Simulation summary

chalcopyrite silver aluminium diselenide | WC (remark: doubtful: it includes the strain energy of another functional's geometry) | ΔE (vs. P-4m2 phase): -33.06 meV per atom
rock salt strontium monoxide in Fm-3m, [001], [110] shear strain component = +2.4% | DFT-PBEsol | lowest optical-branch frequency at the BZ center (negative for an imaginary mode): 204.7 cm-1
Al3 N7 Sc4 in R3m | DFT-PBEsol | lowest optical-branch frequency at the BZ center (negative for an imaginary mode): 98.70 cm-1 | average κL at 300 K: 17.96 W/m-K | in-plane (⊥ c) lattice thermal conductivity at 300 K: 18.77 W/m-K | phonon thermal conductivity along the c-axis at 300 K: 16.35 W/m-K | directionally averaged lattice thermal conductivity at 300 K without isotope scattering: 17.96 W/m-K
ordered Sc0.25Al0.75N in Amm2, uniaxially strained by -1.6% along [010] | DFT-HSE06 | calculated lowest direct band-gap energy E_dir: 4.392 eV
B19 TiPt in Pmma, +1% biaxial strain in the (001) plane | rev-vdW-DF2 | D(E) averaged from about 0.2 eV below to about 0.2 eV above EF: 1.025 states/eV per atom | average Fermi velocity: 3.294 10⁵ m/s
ordered Cs0.5Rb0.5BiS2 in C2 | DFT-HSE06 | calculated energy band gap: 2.63 eV
Mg2 Zn6 Zr1 in P6/mmm | DFT-PBEsol | stiffness matrix element C33: 110.3 GPa | stiffness matrix element C44: 28.04 GPa | Poisson's ratio νH in the Hill approximation: 0.297 | polycrystalline longitudinal elastic wave velocity vl: 4.663 km s⁻¹ | vt (polycrystal): 2.507 km s⁻¹ | elastic-constant Debye temperature TD: 328.6 K
Co1 Mn1 Rh1 Sn1 in Pmmm | DFT-PBEsol | atomic volume: 14.1 A^3/atom
Sc2LuAlO6 in R-3 | DFT-PBEsol | stiffness matrix element C33: 234.1 GPa | stiffness matrix element C44: 64.43 GPa | Poisson's ratio νH in the Hill approximation: 0.267 | polycrystalline longitudinal elastic wave velocity vl: 7.009 km s⁻¹ | vt (polycrystal): 3.951 km s⁻¹ | elastic-constant Debye temperature TD: 581.3 K
Eu1 In1 La1 Zn1 in Imm2 | DFT-PBEsol | magnetic moment: 1.82 μB/atom
Pt1 Rb2 Te2 in Immm | DD-RSH-CAM | calculated lowest direct band-gap energy E_dir: 2.620 eV
Cu1 In3 Sb2 Te2 in P-4m2 | DFT-HSE06 | calculated energy band gap: 0.50 eV